Calculated properties

[PBEsol on HSE06 geometries] ferroelectric orthorhombic HfO₂, Al–vacancy defect pair (Al_Hf–Vac_O), charge 0, spin 1/2, on the O site with 4 Hf at a mean 2.18 Å, about C1 symmetry, nucleus: O with 4 Hf at 2.12 to 2.32 Å, 4.12 Å from the atom with the most spin (remark: the electron may be partly the host's own): ¹⁷O isotropic hyperfine coupling constant = -6.17 MHz, axial component of the ¹⁷O hyperfine tensor, (A∥ − A_iso)/2 = -2.65 MHz, site spin magnetisation (Voronoi-cell integration) = 0.049 electrons
[r²SCAN+rVV10] bare (101̄0) face of GaN, Si atom (in C6H16NSi; bonded to 2 H and N, and to N of the surface) of reacted SiH3(NiPr2) (split into C6H16NSi (on Ga and N) and H (on Ga)), adsorbate coverage of 1.01 per nm² (remark: other products may be lower): Si-H bond distance = 1.47 angstrom, Si-N bond distance = 1.84 angstrom, length of the Si-N bond to the substrate = 1.73 angstrom, vertical distance above the highest heavy atom of the adsorbate-free surface = 1.7 angstrom
[HSE06 hybrid DFT] interstitial O near the interface of amorphous HfO2 on amorphous InGa3Zn2O8, 0.4 Å into the amorphous InGa3Zn2O8 from interface 2, bonded to 1 Ga + 1 Hf + 1 O at charge 0, bonded to 1 Ga + 2 Hf + 1 Zn at charge -2 (remark: one site in one model; a metastable level; the glass itself may hold the carrier; this method missed its lab check; includes rebonding): vertical charge transition level above the VBM of amorphous InGa₃Zn₂O₈ (charge -1 → 0) = 0.09 eV, E_relax after vertical transition (-1 → 0) = 2.18 eV, configuration-coordinate difference ΔQ between the 0 and -1 charge states = 4.7 amu^½ Å
[DD-PBE0 on r²SCAN geometries] Pt dissolved interstitially in a-SiCN:H with 39% H, energetically preferred site of each cell, arithmetic mean over cells (remark: not checked against measurements; the glass is a bond-switching model): (+2/0) level relative to the valence band maximum = 1.56 eV, (0/-1) level relative to the valence band maximum = 4.31 eV
[HSE06-D3//r²SCAN+rVV10] MgCp2 adsorbed on bare β-Ga2O3(010), molecularly adsorbed at 0.73 per nm² (remark: not checked against measurements; partly dissociated, with a bond stretched by over 18%; the surface is metastable, as it has a lower form; a bond of the surface opens): adsorption energy, negative when adsorption is favourable = -4.39 eV
[r2SCAN meta-GGA] tetragonal intermetallic Ru₂Al₃ (I4/mmm), suspended (001)-oriented film, 0.71 nm in thickness,, [110] transport at 300 K, 5 atomic layers, two Al-terminated surfaces with an as-cut outer Al–Ru interlayer distance of 1.26 Å (remark: not checked against measurements): ballistic Landauer conductance per width = 4.31 G₀/nm, conductance per unit cross-section in the ballistic limit = 0.468 ×10¹⁵ S/m², ballistic conductance per unit area relative to bulk = 0.911, conductivity normalised by its bulk value at the same constant τ = 1.19
[r²SCAN-D4/SMD//B3LYP-D4 with 12 explicit outer waters] aqueous half-reaction [Ir(NH3)4(H2O)2]⁴⁺ + e⁻ ⇌ [Ir(NH3)4(H2O)2]³⁺ (remark: the method's mean absolute error on like measurements is 0.30 V; a structure keeps a stray imaginary mode; a species often fell apart among outer waters): standard half-cell reduction potential versus SHE = 1.68 V
[rev-vdW-DF2] N(CH₃)₂ adsorbed on the mixed aluminum/rhodium-terminated (110) face of RhAl already covered with 4.0 chlorine atoms per square nanometer, cell cross-section 1.01 nm^2 (remark: the layer rearranges into a higher form than its reference, and a lower one may exist): nearest-neighbour N_ads–Al_surf distance = 1.93 angstrom, nearest-neighbour N_ads–Rh_surf distance = 2.31 angstrom, d_max(C-H) within the adsorbate = 1.12 angstrom, C-N bond length of the adsorbed species = 1.47 angstrom
[r²SCAN ΔSCF on r²SCAN+rVV10 geometries] Si(100)-(2×1), with one Cl on each dimer atom, C atom (bonded to 2 H, and to Cl and Si of the surface) of intact adsorbed CH2, coverage 0.85 per nm² (remark: not checked against measurements; at best metastable, as a reacted form is lower): initial-state contribution to the carbon 1s chemical shift from carbon with 4 bonded hydrogen neighbours in CH₄ vapour = 3.48 eV
[r2SCAN meta-GGA] hexagonal TaB₂ (tantalum boride) (P6/mmm), V_B–C complex, C coordinated by 3 B, vacancy formation energy included, referenced to diamond and elemental B (remark: not checked against measurements; the real crystal is probably full of vacancies, unlike this ideal one): heat of solution without zero-point correction = 2.80 eV
[harmonic transition-state theory on rev-vdW-DF2] reaction Cu(CH3C(O)CHC(CH2)O)(acac)* → Cu(acac)* + CH3C(O)CHC(CH2)O* on Al/Cu-terminated θ-CuAl2(101), acac: acetylacetonate (remark: this method missed its lab check on barriers; the saddle has no imaginary mode on a rigid slab; further bonds break past the saddle): log10 k_fwd (s⁻¹) at 200 °C = 12.3, log10 k_fwd (s⁻¹) at 300 °C = 12.4, log10 k_fwd (s⁻¹) at 400 °C = 12.4, lg(k_rev/s⁻¹) at 300 °C, site-normalised, unit coverages = 7.6
[r2SCAN meta-GGA] wurtzite GaN with Lu on 33.3% of the cation sites, (0001) film at +2% biaxial strain, one quasi-random Ga32Lu16N48 cell (remark: the same calculation in r2SCAN+rVV10 missed its lab check): high-frequency relative permittivity ε∞ perpendicular to c = 5.89, electronic contribution-only relative permittivity ε∞,33, 3 ∥ c = 6.00
[r²SCAN+rVV10//rev-vdW-DF2] the reaction cyclo[C(CH3)(SiH)CHCHCHCH]* → cyclo[C(CH3)(Si)CHCHCHCH]* + H* on Sc/Si-terminated ScSi(010) (axes c < a < b) (remark: the same calculation in rev-vdW-DF2 missed its lab check): activation energy from the adsorbed reactant = 0.47 eV
[r2SCAN meta-GGA] amorphous InGaZnO_x (In/Ga/Zn molar ratio 1/1/4), Zn atom (bonded to 5 O; 3.99 Å from the defect) at interstitial H (charge -1; as H on metal; nearest metals In at 1.8 Å, In at 2.1 Å, Zn at 2.2 Å, Zn at 2.4 Å and Zn at 3.2 Å) (remark: not checked against measurements; a learned potential made the glass; usually not the lowest form at this charge; without the cell's charged background, about 0.2 eV higher per unit of positive charge; with the core hole its sign may differ): Zn 1s BE shift (initial state only) vs. mean Zn BE of the defect-free film = -0.07 eV, defect-induced initial-state shift in the Zn 1s binding energy of the same atom = -0.23 eV
[rev-vdW-DF2] solid Mo2Cl10, molecular crystal, space group P21/c, 4 formula units per primitive cell (remark: the crystal's electronic state is unsure): mass density = 3.030 g/cm3, unique-axis lattice constant = 11.401 angstrom
[r2SCAN meta-GGA] cubic ordered Ga₀.₈₇₅Al₀.₁₂₅As (F4̄3m), Cl dopant on an As site, ordered-alloy host, Wyckoff position 16e, coordinated by 4 Ga atoms (mean bond length 2.46 Å): QTAIM charge of the Cl atom with the defect in the +2 charge state = -0.67 e, QTAIM charge of the Cl atom with the defect in the 0 charge state = -0.70 e
[HSE06 on r²SCAN geometries] amorphous In-Zn oxide (In:Zn = 2:1), Zn atom (bonded to 5 O; 3.99 Å from the defect) at an O vacancy (charge 0; the missing O was bonded to 3 In; nearest metals In at 1.6 Å, In at 2.0 Å, In at 2.4 Å, Zn at 3.1 Å and In at 3.5 Å) (remark: such values missed their lab check; a learned potential made the glass): ⁶⁷Zn C_Q = -16.2 MHz
[LAK on r²SCAN geometries] gallium zinc oxide (amorphous, 1 Ga per 5 Zn), H atom (neighbours Zn at 1.63 Å (which has 3 O), Zn at 1.87 Å (3 O); nearest O at 2.49 and 2.70 Å) at an O vacancy holding one H (charge -1; as H on metal; the missing O was bonded to 1 Ga and 2 Zn; nearest metals Ga at 1.5 Å, Zn at 1.5 Å, Zn at 1.9 Å, Zn at 3.1 Å and Zn at 3.2 Å) (remark: such values missed their lab check, which had only other elements; a learned potential made the glass; it may ionize in a larger cell; metals trap two of the electrons, and in HSE06 such forms are almost never as stable as charge +1): ²H QCC (C_Q) = 0.048 MHz, electric-field-gradient (EFG) asymmetry η = 0.54
[r2SCAN meta-GGA] orthorhombic Mo₂C (molybdenum carbide) (Pbcn), Ag in solid solution, Δμi ≤ 0 and vacancy E_f ≥ 0 as the only bounds on the rich limits, no limits from other compounds (remark: this method missed its lab check): equilibrium activation energy for diffusion by the Mo vacancy mechanism, relative to its most stable site (Mo-rich limit) = 5.05 eV, Q (V_Mo mechanism, equilibrium, C-rich, from the most stable site) = 4.79 eV
[r2SCAN meta-GGA] indium gallium oxide (amorphous, 3 In per 1 Ga), O atom (bonded to 2 In and 1 Ga at 1.90 to 2.18 Å) (the higher in coupling of 2 such), quenched structure 8, no defects (remark: such values missed their lab check; a learned potential made the glass): ¹⁷O quadrupolar coupling constant C_Q = 4.80 MHz, electric-field-gradient (EFG) asymmetry η = 0.67
[HSE06 on r²SCAN geometries] amorphous InGaZnO_x (In/Ga/Zn molar ratio 1/3/6), Zn atom (bonded to 4 O; 3.25 Å from the defect) at an O vacancy holding one H (charge +1; as H on metal; the missing O was bonded to 3 In and 1 Zn; nearest metals In at 2.2 Å, In at 2.5 Å, Zn at 2.5 Å, In at 2.5 Å and In at 3.0 Å) (remark: such values missed their lab check; a learned potential made the glass): ⁶⁷Zn C_Q = 21.0 MHz
[r²SCAN+rVV10] bare (101̄0)-oriented AlN substrate, etch step *AlCl + HCl(g) → *AlCl-Cl + H (on 1 N), where Cl is shared with Al (HCl splitting its H-Cl bond; once the site has reacted with 1 HCl), supercell cross-section 0.93 nm² (remark: the molecule first splits at other atoms; the saddle covers only a later part of the step; charges from the smooth valence density): Bader charge on the reacting Al in the TS = 2.40 e, Bader charge on the reacting N in the TS = -2.03 e, Bader charge on the reacting Cl in the TS = -0.84 e, Bader charge on the reacting H in the TS = 0.41 e
[r²SCAN ΔSCF on HSE06 geometries] SiO₂/4H-SiC (polar faces), Si atom (bonded to 3 C at 1.85 to 1.88 Å and 1 P at 2.18 Å; bonded to the added P; 1.4 Å into the 4H-SiC from the interface at the C face (000-1) of 4H-SiC) at a C dangling bond (backed by three Si) with P in place of the C (charge 0; 0.3 Å into the 4H-SiC from the interface at the C face (000-1) of 4H-SiC) in a stack (remark: atoms' shifts narrowly missed their lab check; one small model of the interface; the frozen core made Si's shifts 12% too large in test molecules): Si 2p core-level shift (CLS) referenced to the average binding energy inside the 4H-SiC with the defect absent = -0.08 eV
[binary-encounter-Bethe (BEB) theory on G0W0 levels//ωB97X-D3(BJ)] gaseous SnOF, name: fluorooxotin (remark: not checked against measurements): total electron ionization cross section at 12 eV = 0.130 Å², total electron ionization cross section at 15 eV = 0.720 Å², total electron ionization cross section at 20 eV = 2.11 Å², total electron ionization cross section at 30 eV = 4.04 Å², total electron ionization cross section at 50 eV = 5.77 Å², total electron ionization cross section at 70 eV = 6.29 Å²